DFT results

B2GP-PLYP-D3(BJ)//ωB97X-D3(BJ) run on gas-phase dissociation MoCl5(NHMe) → MoCl5 + NHMe (remark: not checked against measurements) finished: bond dissociation energy at 0 K = 1.90 eV
PBE0-D3(BJ)//ωB97X-D3(BJ) run on gas-phase dissociation SiH3(OiPr) → SiH2(OiPr) + H (remark: not checked against measurements) finished: bond dissociation energy at 0 K = 3.70 eV
B2GP-PLYP-D3(BJ)//ωB97X-D3(BJ) run on gas-phase dissociation Ni(MeCp)F → Ni(MeCp) + F (remark: not checked against measurements) finished: bond dissociation energy at 0 K = 4.69 eV
PBE0-D3(BJ)//ωB97X-D3(BJ) run on the gas-phase dissociation V(NEtMe)3 → V(NEtMe)2 + NEtMe (remark: not checked against measurements) finished: bond dissociation energy at 0 K = 3.00 eV
B2GP-PLYP-D3(BJ)//ωB97X-D3(BJ) run on the gas-phase dissociation AlMe(OtBu) → Al(OtBu) + CH3 (remark: not checked against measurements) finished: bond dissociation energy at 0 K = 1.33 eV
PBE0-D3(BJ)//ωB97X-D3(BJ) run on the gas-phase dissociation TeCl(NCO) → Te(NCO) + Cl (remark: not checked against measurements) finished: bond dissociation energy at 0 K = 2.57 eV
PBE0-D3(BJ)//ωB97X-D3(BJ) run on reaction La(NH2)2(g) → La(NH2)(g) + NH2(g) (remark: not checked against measurements) finished: bond dissociation energy at 0 K = 3.82 eV
r2SCAN-D4//ωB97X-D3(BJ) run on H atom loss from gaseous AlH2(OH) to form AlH(OH) (remark: not checked against measurements) finished: bond dissociation energy at 0 K = 3.40 eV
PBE0-D3(BJ)//ωB97X-D3(BJ) run on the gas-phase dissociation IrBr3 → IrBr2 + Br (remark: not checked against measurements) finished: bond dissociation energy at 0 K = 2.16 eV
B2GP-PLYP-D3(BJ)//ωB97X-D3(BJ) run on the gas-phase dissociation guan → (CH3)2NCNCH(CH3)2 + NiPr, parent molecule: the neutral radical of the N,N'-diisopropyl-2-dimethylamidoguanidinato ligand (remark: not checked against measurements) finished: bond dissociation energy at 0 K = 3.12 eV
ωB97M-V//ωB97X-D3(BJ) run on gas-phase dissociation BH3(thf) → BH3 + THF, thf: tetrahydrofuran (remark: not checked against measurements) finished: bond dissociation energy at 0 K = 0.86 eV
ωB97M-V//ωB97X-D3(BJ) run on gas-phase dissociation InEt → In + C2H5 (remark: not checked against measurements) finished: bond dissociation energy at 0 K = 1.93 eV
PBE0-D3(BJ)//ωB97X-D3(BJ) run on gas-phase dissociation SnMe → Sn + CH3 (remark: not checked against measurements; an atom's spin-orbit lowering may be too small) finished: bond dissociation energy at 0 K = 2.23 eV
B2GP-PLYP-D3(BJ)//ωB97X-D3(BJ) run on N atom loss from gaseous HN3 to form N2H, parent molecule: hydrazoic acid (remark: not checked against measurements) finished: bond dissociation energy at 0 K = 4.44 eV
ωB97M-V//ωB97X-D3(BJ) run on gas-phase dissociation MoO2Cl2(OMe2) → MoO2Cl(OMe2) + Cl (remark: not checked against measurements) finished: bond dissociation energy at 0 K = 3.38 eV
r2SCAN-D4//ωB97X-D3(BJ) run on the gas-phase dissociation ZrCp(NMe2)3 → ZrCp(NMe2)2 + NMe2 (remark: not checked against measurements) finished: bond dissociation energy at 0 K = 3.33 eV
CCSD(T)//ωB97X-D3(BJ) run on Br atom loss from gaseous GaBr2 to form GaBr (remark: not checked against measurements) finished: bond dissociation energy at 0 K = 1.47 eV
r2SCAN-D4//ωB97X-D3(BJ) run on the gas-phase dissociation BH2(NHMe) → BH(NHMe) + H (remark: not checked against measurements) finished: bond dissociation energy at 0 K = 4.29 eV
B2GP-PLYP-D3(BJ)//ωB97X-D3(BJ) run on gas-phase dissociation IrCp(C4H6) → Ir(C4H6) + Cp, ligand: butadiene (remark: not checked against measurements) finished: bond dissociation energy at 0 K = 5.73 eV
CCSD(T)//ωB97X-D3(BJ) run on O atom loss from gaseous TeO2Br to form TeOBr (remark: not checked against measurements) finished: bond dissociation energy at 0 K = 2.48 eV
ωB97M-V//ωB97X-D3(BJ) run on gas-phase dissociation GeCl3(OMe) → GeCl2(OMe) + Cl (remark: not checked against measurements) finished: bond dissociation energy at 0 K = 3.87 eV
PBE0-D3(BJ)//ωB97X-D3(BJ) run on the gas-phase dissociation GaMe2(SMe) → GaMe2 + SMe (remark: not checked against measurements) finished: bond dissociation energy at 0 K = 3.51 eV
r2SCAN-D4//ωB97X-D3(BJ) run on the gas-phase dissociation GeMe2I → GeMe2 + I (remark: not checked against measurements; a structure keeps a stray imaginary mode) finished: bond dissociation energy at 0 K = 2.14 eV
PBE0-D3(BJ)//ωB97X-D3(BJ) run on the gas-phase dissociation WOF4(NHMe2) → WOF4 + HNMe2 (remark: not checked against measurements) finished: bond dissociation energy at 0 K = 1.17 eV